| Crystal | Space group | System | Method | Remark | Result |
|---|---|---|---|---|---|
| Mo2SSeTe2 | P1, no. 1 | substitutional iodine impurity at the selenium site, 1 in every 6 substituted | LDA | doubtful: it includes the strain energy of another functional's geometry | substitutional energy 1.4 eV |
| Ba3Sr3SnGeO2 | R-3m, no. 166 | - | GGA-PBEsol | - | cell volume per atom 28 Å3/atom |
| NbCo4Ni | F-43m, no. 216 | neutral niobium vacancy defect, 24-atom host supercell | PBEsol+DMFT | - | largest persistent d-electron local moment in the paramagnet 0.707 μ_B; largest instantaneous d-electron local moment 1.759 μ_B |
| Ta3NbNi2Si4 | Cm | - | BEEF-vdW | - | cell volume per atom 14 Å3/atom |
| U2PN2 | P-3m1 | - | HISS | - | net spin moment 0.6 Bohr magnetons per atom |
| Fr2HCl | R-3m, no. 166 | substitutional barium impurity at the francium site, 1 in every 14 substituted | DSH | - | calculated widest gap in the density of states around EF 3.874 eV; max. atomic spin moment ms 0.012 μ_B |
| MgSc2Pt2 | P4/mbm, no. 127 | neutral scandium vacancy defect, 30-atom host supercell | r²SCAN | - | average outward movement of the atoms coordinating the defect site -0.055 Å; greatest distance moved by any host atom 0.064 Å |
| PbTe3(100) | P4/nmm, no. 129 | thickness t = 8.9 Å | GGA-PBEsol | doubtful: the reference from which the result counts may be unsound | surface formation energy 0.3 J m⁻² |
| Sc3In3Sb2Te4 | P-1, no. 2 | - | GGA-PBEsol | doubtful: the cell and its end members may not have kept one structure | alloy formation enthalpy from the C2/c parent compounds Sc3SbTe2 and In3SbTe2 24.07 meV per atom |
| La2Sc2Bi2P(100) | I4/mmm, no. 139 | thickness t = 9.7 Å | r²SCAN | - | mean nearest-neighbour distance 2.771 Å; slab thickness d between the centres of the outermost atoms 7.925 Å; minimum distance between any two atoms 2.446 Å |
| SrYCuS3(010) | P21/m, no. 11 | thickness t = 7.7 Å | HSE | - | calculated smallest valence-to-conduction band gap at the same k-point 2.849 eV |
| Ti3CrAl2C2 | P3m1 | neutral Ti vacancy (site 1 of 3), 32-atom cell | GGA-PBEsol | - | average outward movement of the atoms coordinating the defect site 0.018 Å; greatest distance moved by any host atom 0.063 Å |
| MgHf2O5 | Cmc21, no. 36 | neutral oxygen vacancy defect (site 3 of 5), 32-atom host supercell | HSE | - | calculated widest gap in the density of states around EF 3.168 eV; calculated HOMO-LUMO gap 3.044 eV |
| Pd3NiGe8 | C2, no. 5 | - | r²SCAN | - | average distance from Pd to its 9 nearest neighbors 2.641 Å |
| Cd4ZnSe4Te | Cm | neutral Se vacancy (site 2 of 4), 30-atom cell | r²SCAN | - | average outward movement of the atoms coordinating the defect site -0.313 Å; greatest distance moved by any host atom 0.684 Å |
| Ga2Al2TeSe3 | P3m1, no. 156 | - | r2SCAN+D3(BJ) | - | cell length a 3.833 Å; lattice parameter c 32.85 Å |
| delafossite PdCoO2 | R-3m | (11-20) surface, 5.6 Å film | LDA | - | net spin moment 0.2 Bohr magnetons per atom |
| TiCu2Al3 | Pm, no. 6 | - | r²SCAN | - | average DOS within approximately ±0.4 eV of the Fermi level 0.383 states/eV per atom |
| Cd5ZnSTe5 | Pmm2, no. 25 | neutral cadmium self-interstitial, 24-atom host supercell | HSE | doubtful | net spin magnetisation per cell 0.250 μ_B; max. atomic spin moment ms 0.013 μ_B |
| Co2Pt4CuAl(010) | Cm, no. 8 | thickness t = 6.8 Å | r²SCAN | - | work function Φ 4.8 eV |
| Sc3InGa4O12 | C2/m | - | r²SCAN | - | mh* (harmonic average over directions) 1.618 m_e; alloy formation enthalpy from the P63/mmc parent compounds InGaO3 and ScGaO3 7.528 meV per atom |
| CuIn2Te4 | P-42m | - | r²SCAN | - | average DOS within approximately ±0.4 eV of the Fermi level 0.608 states/eV per atom |
| Al2B5N7 | R3m, no. 160 | - | rSCAN | - | calculated widest gap in the density of states around EF 3.581 eV; calculated HOMO-LUMO gap 3.581 eV |
| In3NP2(110) | Cmc21, no. 36 | thickness t = 11.5 Å | GGA-PBEsol | - | ionization energy 5.3 eV |
| Pd2Se3 | Pbcn | (010) surface, 13.0 Å film | HSE | doubtful: it includes the strain energy of another functional's geometry | surface formation energy 0.5 J m⁻² |
| Ti2Bi | I4/mmm, no. 139 | - | r²SCAN | - | cell volume per atom 20 Å3/atom |
| NiAg2Cu4(11-20) | R3m, no. 160 | thickness t = 5.3 Å | HSE | doubtful: it includes the strain energy of another functional's geometry | surface formation energy 1.0 J m⁻² |
| PtPd2Au(11-20) | R-3m, no. 166 | thickness t = 11.1 Å | GGA-PBEsol | - | average DOS within approximately ±0.2 eV of the Fermi level 1.563 states/eV per atom |
| YSc2Sb3 | I4/mmm, no. 139 | - | SevenNet-0 (machine-learned potential) | - | elastic modulus C44 7.97 GPa; Poisson's ratio (Hill) 0.362; isotropic aggregate VP 3.798 km s⁻¹; transverse sound velocity vt of the polycrystalline aggregate 1.765 km s⁻¹; Debye temperature from elastic constants 196.1 K |
| Pb3SeTe2(010) | Pmmn, no. 59 | thickness t = 6.4 Å | PET-OMAD-S (machine-learned potential) | - | surface formation energy 0.2 J m⁻² |
| Cs8Rb2KNaAs4 | Imm2 | - | LDA | doubtful: the average over energy may be far from the value at the Fermi level itself, and can even change the other way | average DOS within approximately ±0.4 eV of the Fermi level 0.577 states/eV per atom |
| BaSrIrO4 | Cmcm, no. 63 | - | r²SCAN | - | average DOS within approximately ±0.4 eV of the Fermi level 0.447 states/eV per atom |